First-principles data

* monoclinic Ca2Si2As2PBr3 in Cm: PET-OMat-S (machine-learned potential) (remark: doubtful: the cell and its end members may not have kept one structure) enthalpy of mixing ΔH_mix from the Cm end members Ca2Si2As3Br3 and Ca2Si2P3Br3 -0.595 meV per atom